Simulation summary

Compound  Symmetry  Case  Functional  Remark  Result
alpha-germanium monoselenide  -  interstitial F  r²SCAN+rVV10  -  nearest-neighbour F–Ge distance, charge state +1 1.77 Å; nearest-neighbour F–Ge distance, charge state -1 1.82 Å
α-quartz germania  #152  interstitial F  DFT-r2SCAN  the guest may have taken a host atom's site; this charge state isn't settled  nearest-neighbour F–Ge distance, charge state +3 1.88 Å